Calculated properties

non-crystalline InGaZnO₄ formed by cooling at 3 kelvin per picosecond, O atom (neighbours Ga at 1.95 Å (which has 4 O), Ga at 2.00 Å (4 O), In at 2.07 Å (4 O), Zn at 2.11 Å (5 O); 2.44 Å from the defect) at an O vacancy (charge +2; the missing O was bonded to 2 In, 1 Ga and 1 Zn; nearest metals Zn at 2.0 Å, In at 2.4 Å, Ga at 2.6 Å, In at 2.8 Å and Zn at 3.2 Å) by r²SCAN (remark: such values missed their lab check; a learned potential made the glass) => ¹⁷O quadrupole coupling constant (C_Q) -3.05 MHz, quadrupolar asymmetry 0.65